DFT results

LaInTe2 (R3m) | mBEEF | effective mass of electrons: 1.32 m_e
Br₆LaNaSr (No. 143) | HSE06 (remark: doubtful) | effective mass of electrons: 1.48 m_e